With GGA-PBEsol, we obtain for the (100) face of ordered Ge0.5Si0.5O2 [Pmn21, no. 31] (8.3 Å thick film) an ionization potential of 6.9 eV.

Calculations on a sheet of Hg2SiO4 [Fddd] (2 layers) with LAK yield an ionization potential of 7.1 eV.

Calculations on the (110) surface of MgZnO2 [P4/mmm] (8.6 Å film) with PBE0@PBE (remark: doubtful: the step to a band edge, which was taken from another method's bands, may not hold here) yield an ionization potential of 6.4 eV.

Calculations on the (11-20) face of BeCdZnSe3 [P3m1, no. 156] (7.9 Å thick film) with r²SCAN yield an ionization potential of 6.1 eV.

With DFT-LDA, we obtain for the (100) face of In3PAs2 [C2, no. 5] (6.3 Å thick film) an ionization potential of 5.1 eV.

With HSE06@PBE, we obtain for the (11-20) surface of Cd3SeTe2 [P3m1] (9.2 Å film) an ionization potential of 5.9 eV.

With GGA-PBE, we obtain for the (110) surface of zinc-blende GaBi [F-43m] (9.0 Å film) an ionization potential of 4.0 eV.

With HSE, we obtain for a two-dimensional (2D) nanosheet of ordered AlSe0.5S0.5 (remark: doubtful) an ionization potential of 5.8 eV.

With revPBE, we obtain for the (100) face of HfO2 [P42/nmc, no. 137] (5.4 Å thick film) an ionization potential of 4.7 eV.

With PBE+D3(BJ), we obtain for the (001) surface of diamond-cubic Ge [Fd-3m] (10.0 Å film, hydrogen-capped) an ionization potential of 4.7 eV.

With HSE06@PBE, we obtain for the (010) face of SnSi2N4 [P21/m, no. 11] (6.1 Å thick film) an ionization potential of 6.7 eV.

With PBE+D3(BJ), we obtain for the (10-10) face of wurtzite GaAs [P63mc, no. 186] (10.4 Å thick film) an ionization potential of 4.9 eV. Experimentally, GaAs (F-43m) has an ionisation energy of 5.47 eV (vacuum-cleaved surface).

With GGA-PBEsol, we obtain for the (010) surface of InGa2P3 [Imm2] (5.9 Å film) an ionization potential of 5.3 eV.

Calculations on the (110) face of SiO2 [C2221, no. 20] (4.4 Å thick film) with SCAN yield an ionization potential of 8.8 eV. In the lab, SiO2 (amorphous) shows an ionisation energy of 9.4 eV.

With vdW-DF, we obtain for the (11-20) face of LiNbO3-type LiTaO3 (10.4 Å thick film) an ionization potential of 6.7 eV.

With DFT-LDA, we obtain for a two-dimensional (2D) nanosheet of r-BN (thickness of 2 layers) (remark: doubtful) an ionization potential of 6.3 eV.

Calculations on the (010) face of InBr [Cmcm, no. 63] (6.0 Å thick film) with GGA-PBEsol yield an ionization potential of 5.0 eV.

Calculations on the (110) face of ordered Sn0.5Si0.5O2 [C2221, no. 20] (5.1 Å thick film) with GGA-PBEsol yield an ionization potential of 8.3 eV.

Calculations on the (001) face of WSBr [F-43m, no. 216] (5.0 Å thick film) with PW91 yield an ionization potential of 4.5 eV.

Calculations on the (100) face of ordered Ga0.2Al0.8P0.6As0.4 [Imm2, no. 44] (7.9 Å thick film) with GGA-PBE yield an ionization potential of 5.5 eV.

With GGA-PBEsol, we obtain for a two-dimensional (2D) nanosheet of α-SnO [P4/nmm, no. 129] (thickness of 3 layers) an ionization potential of 4.4 eV. In the lab, SnO (P4/nmm) shows an ionisation energy of 4.65 eV (film, p-type, measured in air, photoelectron spectroscopy in air).

With GGA-PBE, we obtain for the (010) face of brannerite CdV2O6 (5.3 Å thick film) an ionization potential of 7.0 eV.

With PW91, we obtain for the (010) surface of GeSe2 [Fdd2] (22.1 Å film) an ionization potential of 5.8 eV.

With PBEsol+D3(BJ), we obtain for a two-dimensional (2D) nanosheet of ordered InSe0.5S0.5 [P3m1, no. 156] (layer count 1) (remark: doubtful) an ionization potential of 6.3 eV.